DFT results

1. Hf3S4Te2 [C2/m, No. 12], nanosheet, 2 layers: rVV10 electronic DOS in a window of about ±0.2 eV centered on the Fermi energy 0.172 states/eV per atom
2. BaSr3Zr4O12 [Pm, No. 6], neutral Sr vacancy (VSr) (site 1 of 3), 40-atom cell, from the pure elements: r2SCAN defect formation enthalpy ΔHf 9.5 eV